Calculations on the reaction Zr(CH3CN)* + CH3CN(g) → Zr(CH3CN)2* at a top Zr atom (originally bonded to 6 F; already out on the surface, 6.4 Å from its lattice site) on fluorinated (-111) surface of monoclinic ZrO2 with 18.0 F atoms per nm² (rebuilt surface, 1.33 nm² simulation cell) with ωB97M-V//r²SCAN+rVV10 (remark: not checked against measurements; a state may be metastable; includes a rearrangement of the surface; the surface has many rebuilt forms, and lower ones may exist; the surface is metastable, as it has a lower form) yield an energy change on ligand uptake of -1.48 eV.
With r²SCAN+rVV10, we obtain for the reaction Al* + NMe3(g) → Al(NMe3)* at a top Al atom (originally bonded to 3 F and 3 O) on fluorinated α-Al2O3(0001), with 10.2 F per nm² (in a rebuilt form of the surface, 1.37 nm² cell) (remark: not checked against measurements; a state may be metastable; the surface has many rebuilt forms, and lower ones may exist) an energy change on ligand uptake of -1.83 eV.
With r²SCAN+rVV10, we obtain for the reaction Ni* + F* + Zn(C2H5)2(g) → Ni(C2H5)* + ZnF(C2H5)(g) at a top Ni atom (originally bonded to 5 F) on NiF2(110) surface (1.20 nm² surface cell) (remark: not checked against measurements) an energy change on ligand uptake of 0.94 eV.
With ωB97M-V//r²SCAN+rVV10, we obtain for the reaction CaI* + F* + HI(g) → CaI2* + HF(g) at a top Ca atom (originally bonded to 7 F) on CaF2(111) surface (1.52 nm² surface cell) (remark: not checked against measurements; a state may be metastable) an energy change on ligand uptake of -0.03 eV.
Calculations on the reaction Ga* + F* + H(Me2amd)(g) → Ga(Me2amd)* + HF(g) (Me2amd = N,N'-dimethylacetamidinate) at a top Ga atom (originally bonded to 6 F) on hexacoordinate site on the (01-12) face of GaF3 (2.01 nm² surface cell) with ωB97M-V//r²SCAN+rVV10 (remark: not checked against measurements) yield an energy change on ligand uptake of -1.61 eV.
Calculations on the reaction Ga* + Cl* + NH3(g) → Ga(NH2)* + HCl(g) at a top Ga atom (originally bonded to 3 N and 2 Cl) on Cl-covered GaN(0001) having three Cl atoms for each four uppermost Ga (1.05 nm² surface cell) with rev-vdW-DF2//r²SCAN+rVV10 (remark: not checked against measurements; the polar slab has an unscreened field) yield an energy change on ligand uptake of 0.13 eV.
With RPBE//r²SCAN+rVV10, we obtain for the reaction Sc(CO)* + CO(g) → Sc(CO)2* at a top Sc atom (originally bonded to 6 F) on hexacoordinate site on the (100) face of ScF3 (1.62 nm² surface cell) (remark: not checked against measurements; a state may be metastable) an energy change on ligand uptake of 2.01 eV.
With ωB97M-V//r²SCAN+rVV10, we obtain for the reaction LaCl3* + CO(g) → LaCl3(CO)* at a top La atom (originally bonded to 6 O) on bare hexagonal La2O3(0001) (1.20 nm² cell) (remark: not checked against measurements; a state may be metastable) an energy change on ligand uptake of 0.00 eV.
With RPBE//r²SCAN+rVV10, we obtain for the reaction Hf(CH3COO)* + Cl* + CH3COOH(g) → Hf(CH3COO)2* + HCl(g) at a top Hf atom (originally bonded to 4 O and 3 Cl) on chlorinated (-111) facet of m-HfO2 carrying 9.2 Cl per square nanometre (1.31 nm² surface cell) (remark: not checked against measurements; includes the strain of a crowded layer; may include a rearrangement of the surface) an energy change on ligand uptake of 0.42 eV.
With rev-vdW-DF2//r²SCAN+rVV10, we obtain for the reaction Zr(OiPr)* + F* + iPrOH(g) → Zr(OiPr)2* + HF(g) at the added Zr atom (originally bonded to 6 F) on β-ZrF4(100) with one added ZrF4 unit (1.54 nm² surface cell) (remark: not checked against measurements; a state may be metastable) an energy change on ligand uptake of -0.06 eV.
With HSE06-D3(BJ)//r²SCAN+rVV10, we obtain for the reaction In* + CH3SH(g) → In(SCH3)* + H* (on O) at a top In atom (originally bonded to 5 O) on clean bixbyite In2O3(111) (1.78 nm² surface cell) (remark: not checked against measurements; a state may be metastable) an energy change on ligand uptake of -1.65 eV.
With rev-vdW-DF2//r²SCAN+rVV10, we obtain for the reaction HfBr3* + F* + HBr(g) → HfBr4* + HF(g) at a top Hf atom (originally bonded to 6 F) on a-HfOF2 (1.39 nm² surface cell) (remark: not checked against measurements; a state may be metastable; one site of one small amorphous model) an energy change on ligand uptake of 0.70 eV.